First-principles data

## reconstructed amorphous SiO2 with OH, then OH replaced by Cl at 0.7 per nm², recoil ejection of Cl from the surface, 6.207 eV Cl recoil perpendicular to and away from the surface, site 0.81 Å below the outermost atom, 1 Cl–Si surface bond, cell area 1.45 nm², 0 K, one run
r2SCAN molecular dynamics results
remark: a learned potential made the glass
kinetic energy of the chlorine atom's motion normal to the surface at 10.3 fs into the trajectory: 4.98 eV
kinetic energy of the chlorine atom's motion normal to the surface at 19.3 fs into the trajectory: 3.60 eV
kinetic energy of the chlorine atom's motion normal to the surface at 32.8 fs into the trajectory: 2.09 eV
kinetic energy of the chlorine atom's motion normal to the surface at 49.3 fs into the trajectory: 1.13 eV
kinetic energy of the chlorine atom's motion normal to the surface at 73.3 fs into the trajectory: 0.62 eV
kinetic energy of the chlorine atom's motion normal to the surface at 104.8 fs into the trajectory: 0.38 eV